Simulation summary

We ran B2GP-PLYP-D3(BJ)//ωB97X-D3(BJ) on gaseous AlHCl2 (name: dichlorohydridoaluminium) and found that its VIE is 11.79 eV and its first adiabatic ionization energy is 11.01 eV.
When the step along [011] on the (100) surface of Ir (Fm-3m) (unreconstructed, one layer high, from the vicinal (11 -1 1) surface with terraces 14.9 Å wide) is calculated with LDA on rescaled PBEsol geometries (remark: such dipoles came out smaller than the few measured ones), the step-induced dipole moment μ per edge repeat (μ > 0 lowers the work function) is 0.101 D.
We ran LAK on r2SCAN geometries on a Zn atom (bonded to 4 O at 1.93 to 2.07 Å) in a-InGaZnO₄ (non-defective cell, melt-quench realization 6) (remark: such values missed their lab check; a learned potential made the glass) and found that its ⁶⁷Zn NQCC (C_Q) is 19.8 MHz.
We ran r2SCAN ΔSCF on r2SCAN+rVV10 geometries on a C atom (in C6H17HfN2; bonded to 3 H and N; 3.9 Å above the adsorbate-free surface's top heavy atom) of the adsorbed product of the step O-Hf(NEtMe)3* + H2 → O-HfH(NEtMe)2* + HNEtMe (earlier: Hf(NEtMe)4 binds at O-H and loses NEtMe as HNEtMe) on α-cristobalite SiO2(101) with 4.9 single silanols per nm² (coverage 0.61 per nm²) (remark: not checked against measurements; the product may have lower forms) and found that its change in C 1s binding energy from its value for C bonded to 3 H and one N in tetrakis(ethylmethylamido)hafnium(IV) vapour is -0.05 eV, its initial-state component of the C 1s XPS chemical shift relative to carbon bonded to 3 H and N in gaseous tetrakis(ethylmethylamido)hafnium is 0.30 eV and its screening contribution to the C 1s binding energy shift with respect to C bound to 3 H and N in gaseous TEMAH is -0.35 eV.